formula & case & theory & remark & O 1s binding energy shift in the initial-state approximation, relative to the O mean in the pristine film [eV] & initial-state chemical shift of the O 1s XPS binding energy from the same atom's defect-free value [eV] \\
\hline
amorphous InGaZnO4 of low density (5.24 g/cm³) & O atom (bonded to 2 Ga and 1 Zn; 3.07 Å from the defect) at an O vacancy (charge +2; the missing O was bonded to 1 In, 1 Ga and 1 Zn; nearest metals In at 2.3 Å, Zn at 2.4 Å, Ga at 2.8 Å, In at 3.1 Å and Ga at 3.4 Å) & r2SCAN & not checked against measurements; a learned potential made the glass; without the cell's charged background, about 0.2 eV higher per unit of positive charge; with the core hole its sign may differ & 0.87 & 0.46 \\